DFT results

compound	system	theory	remark	Mo-C separation at the saddle point for the dissociating bond [angstrom]	imaginary frequency of the transition state (magnitude, rigid slab) [cm^-1]	q_ads(TS), net Bader charge [e]	E_ZPE(TS) − E_ZPE(IS) [eV]
reaction MoCp(CO)2(NO)* → MoCp(CO)(NO)* + CO* on Mo(110) precovered with 11.4 H per nm²	1.75 nm² cell	rev-vdW-DF2	the barrier may be too high, as the path starts above the reactants' lowest state	2.40	142	-2.56	-0.02